{"compound": "Co₅Al₂SiB₂", "space_group": "P4/mbm, tetragonal", "method": "DFT (r2SCAN)", "Co–B nearest-neighbor distance [Å]": 2.00, "Co–Si nearest-neighbor distance [Å]": 2.33, "Al–B nearest-neighbor distance [Å]": 2.40}
{"compound": "C₁₄H₁₄BrF₃O₂", "space_group": "P1̄, triclinic", "method": "r²SCAN+rVV10", "H–O nearest-neighbor distance [Å]": 0.98, "C–H nearest-neighbor distance [Å]": 1.08, "C–C nearest-neighbor distance [Å]": 1.34, "C–F nearest-neighbor distance [Å]": 1.34, "C–O nearest-neighbor distance [Å]": 1.36, "C–Br nearest-neighbor distance [Å]": 1.90}
{"compound": "AcAgO₂", "space_group": "P6₃/mmc, hexagonal", "method": "DFT (r2SCAN)", "Ag–O nearest-neighbor distance [Å]": 2.03, "Ac–O nearest-neighbor distance [Å]": 2.53}
{"compound": "Y₄CBiSb", "space_group": "Cmcm, orthorhombic", "method": "r²SCAN+rVV10", "Y–C nearest-neighbor distance [Å]": 2.39, "Y–Bi nearest-neighbor distance [Å]": 3.16, "Y–Sb nearest-neighbor distance [Å]": 3.16}